| Crystal | Symmetry | System | Functional | Bulk modulus [GPa] |
|---|---|---|---|---|
| monoclinic LiRbCsSb | P2_1/m | - | PET-MAD-S 1.6+D3(BJ) (machine-learned potential) | 14 |
| Pd5Sn2 | P4/mmm | - | MACE-MPA-0 (machine-learned potential) | 123 |
| Mg2BeCd3Se6 | P3m1 | - | PET-OMat-S (machine-learned potential) | 47 |
| rhombohedral Nb2WV2 | R-3m | on the lattice of V2WMn2 | MACE-MPA-0 (machine-learned potential) | 407 |
| V2WGe2 | P4/mbm | - | r2SCAN | 202 |
| H2FeO2 | P-3m1 | - | rev-vdW-DF2 | 58 |
| YSc2P3 | I4/mmm | - | PET-OMAD-S (machine-learned potential) | 99 |
| hexagonal CsBrF2 | P6_3/mmc | on the lattice of CsIF2 | PET-MAD-S 1.6 (machine-learned potential) | 12 |
| Nb3Mn5Co3Al | P3m1 | - | r2SCAN | 252 |
| orthorhombic ZrY3As4 | Cmmm | - | r2SCAN | 92 |
| tetragonal Pd6RuZn | P4/mmm | - | MACE-MPA-0 (machine-learned potential) | 162 |
| trigonal Sn4Pd3Co | P-3m1 | on the lattice of CoCu3Sn4 | PBEsol | 175 |